HfTiCu$_{2}$Ge$_{4}$ in P4mm, neutral copper-on-titanium antisite, 32 atoms/cell / r2SCAN / mean outward shift of the defect site's first shell of neighbours -0.001 Å / largest shift of a host atom 0.044 Å
La$_{2}$SbO$_{2}$ in I4/mmm, (101) slab, 3.8-Å-thick slab / HSE06 (remark: doubtful: the cells may differ in a second way, such as a distortion that only some of them made, so their differences needn't come from the stated change) / work function 3.39 eV
Na$_{3}$Cu$_{2}$SbO$_{6}$ in C2/m, substitutional silver impurity at the copper site, 1/6 substitution / r2SCAN (remark: not the ground state) / lattice constant a 5.799 Å / lattice constant b 8.929 Å / lattice constant c 5.856 Å / mean distance from the doped site to its 4 nearest neighbours 2.163 Å / change in volume per atom 2.182 %
V$_{3}$AsN in Cmcm, (110) slab, 5.9-Å-thick slab / HSEsol / calculated band gap 0.00 eV [observed: bulk V3AsN (filled Re3B type, Cmcm): band gap = 0 eV (a metal, no gap)]
BaAu$_{2}$GaSi in P4/nmm, (100) slab, 4.5-Å-thick slab / r²SCAN+SOC (remark: doubtful: it includes the strain energy of another functional's geometry) / surface energy 0.68 J/m²
Zn$_{5}$S$_{3}$Se$_{2}$ in Imm2 / r2SCAN / formation energy -0.92 eV per atom
CdHgZn$_{2}$Te$_{4}$ in Amm2 / r2SCAN / lattice constant a 4.466 Å / lattice constant b 8.930 Å / lattice constant c 12.77 Å
Sr3MgN in Pm-3m, O substituting for N, 1 in 8 / r²SCAN+rVV10 / density of states within about 0.4 eV of the Fermi level 0.738 states/eV per atom
PtAl$_{4}$Ge in P4/mmm / PET-MAD-S 1.6 (machine-learned potential) / elastic constant C44 61.19 GPa / Poisson's ratio (Hill average) 0.281 / longitudinal speed of sound in a polycrystal 5.276 km/s / transverse speed of sound in a polycrystal 2.913 km/s / elastic Debye temperature 371.2 K
Ta12MoW5 in P-1, close pair / r2SCAN / density of states within about 0.4 eV of the Fermi level 0.919 states/eV per atom / interaction energy of the pair (negative for attraction) 0.002 eV
TiBi$_{2}$ in Fddd, (010) slab, 5.1-Å-thick slab / LDA / surface energy 0.96 J/m²
NbW3Mo8 in Cmmm, (010) surface, 9.4 Å film / PBEsol / density of states within about 0.2 eV of the Fermi level 0.767 states/eV per atom
Y2Cu4AlGa3 in Amm2 / r2SCAN / density of states within about 0.4 eV of the Fermi level 0.407 states/eV per atom / energy of mixing from YCu2Ga2 and YCu2Al2 in the I4/mmm structure -5.055 meV/atom
Be$_{3}$ZnO$_{4}$ in I$\bar{4}$2m, (100) slab, 8.0-Å-thick slab / HISS / electron affinity 5.59 eV
Co5Ni4Cu2Ag in Cm / PBEsol / formation energy 0.14 eV per atom
Ba$_{2}$IrO$_{3}$ in Immm / PET-MAD-S 1.6 (machine-learned potential) / volume 17.5 Å³ per atom
MgGaAs in C2, (001) surface, 22.5 Å film / PBEsol / ionization potential 3.52 eV
Ru$_{4}$Ni in Immm, (001) slab, 19.6-Å-thick slab / HSE06 / calculated band gap 0.00 eV
RbCuCl$_{3}$ in C2/c, neutral copper vacancy (site 1 of 2), 40 atoms/cell / r²SCAN+D3(BJ) / calculated widest gap near the Fermi level 0.325 eV / calculated gap between filled and empty levels 0.325 eV
Sr2Ni3 in P-3m1, (10-10) surface, 7.0 Å film / r2SCAN / density of states within about 0.2 eV of the Fermi level 0.764 states/eV per atom / spin polarisation near the Fermi level -38.10 % / largest spin moment on one atom 0.672 μB
HfSn$_{3}$Se$_{8}$ in P$\bar{1}$, substitutional phosphorus impurity at the selenium site (site 1 of 4), 1/16 substitution / SevenNet-l3i5+D3(BJ) (machine-learned potential) / substitution energy 1.59 eV
Rb$_{2}$CaZn$_{2}$S$_{4}$ in C2/m / r2SCAN / volume 25.1 Å³ per atom
CaY$_{2}$HfAs$_{4}$ in P2/m, neutral yttrium vacancy (site 1 of 2), 32-atom supercell, elemental reference states / PBEsol / formation energy 5.62 eV
SnS$_{2}$ in R$\bar{3}$m, substitutional silver impurity at the tin site (site 1 of 2), 1/12 substitution / rVV10 / substitution energy 2.46 eV
Sc$_{3}$AgAl$_{3}$Ge$_{2}$ in P31m, neutral scandium-on-aluminum antisite, 27-atom supercell, elemental reference states / PBEsol / formation energy 0.32 eV
TiSnSSe$_{3}$ in Cm, 2D sheet, 2 layers thick / HSE06+D3(BJ) (remark: doubtful) / work function 6.04 eV
KBa$_{2}$SbO in C2/m / PBEsol (remark: doubtful: the gap is so narrow that the bands may be inverted) / hole mass (harmonic mean over directions) 0.144 m_e
Ta2Nb2Mn in I4/mmm, W substituting for Ta, 1 in 10 / PBEsol / density of states within about 0.4 eV of the Fermi level 0.819 states/eV per atom
ZrTeS$_{4}$ in C2/m, 2D sheet, 5 layers thick / r²SCAN+D3(BJ) (remark: doubtful) / mean electron effective mass 0.23 electron masses
K$_{2}$NaI$_{3}$ in Immm, (100) slab, 9.5-Å-thick slab / SCAN+rVV10 / electron affinity 1.77 eV
Sn2PtS6 in C2/m, sheet, 2 layers / r²SCAN+D3(BJ) / ionization potential 6.61 eV
hexagonal perovskite Ba$_{3}$LaRu$_{2}$O$_{9}$, substitutional chlorine impurity at the oxygen site (6-fold site), 1/18 substitution / PBEsol0 / net spin moment of the cell 5 μB / largest spin moment on one atom 0.889 μB